With DFT (PBEsol), we obtain for CoNi12Au3 (P4/mmm) a density of states within about 0.4 eV of the Fermi level of 1.460 states/eV per atom, a spin polarisation near the Fermi level of -59.75 %, a shear modulus (Hill average) of 89.32 GPa, a Young's modulus (Hill average) of 235.6 GPa, an elastic constant C11 of 292.1 GPa and an elastic constant C12 of 181.9 GPa.
Calculations on Cr11Si5 (Pm-3m) with DFT-LDA yield a density of states within about 0.4 eV of the Fermi level of 1.232 states/eV per atom, a spin polarisation near the Fermi level of -12.81 % and a largest spin moment on one atom of 0.785 μB.
Calculations on Sr4Ru2CoNiSi4 (P1) with r2SCAN+rVV10 yield a density of states within about 0.4 eV of the Fermi level of 0.571 states/eV per atom and an energy relative to the I-42m order of 5.039 meV/atom.
Calculations on CsTlRuBr6 (I-4m2) with r2SCAN meta-GGA yield a density of states within about 0.4 eV of the Fermi level of 0.430 states/eV per atom, a spin polarisation near the Fermi level of -99.74 % and a largest spin moment on one atom of 1.469 μB.
With DFT (PBEsol), we obtain for In5Ga3Sb8 (C2/m) a density of states within about 0.4 eV of the Fermi level of 0.564 states/eV per atom.
With r2SCAN meta-GGA, we obtain for Ba2MnNiAs2N (P1) (parallel spin configuration) a density of states within about 0.4 eV of the Fermi level of 0.293 states/eV per atom, a spin polarisation near the Fermi level of 82.27 % and a largest spin moment on one atom of 2.749 μB.
Calculations on Cd3Dy (I4/mmm) ([110] axis strained uniaxially by +1.2%) with DFT (PBEsol) yield a density of states within about 0.4 eV of the Fermi level of 1.404 states/eV per atom, an energy relative to the unstrained cell of -16.30 meV/atom and a uniaxial stress, positive in tension of 0.227 GPa.
With rev-vdW-DF2, we obtain for CoIr4Fe3 (I4/mmm) a density of states within about 0.4 eV of the Fermi level of 1.324 states/eV per atom, a spin polarisation near the Fermi level of 1.11 % and a largest spin moment on one atom of 2.017 μB.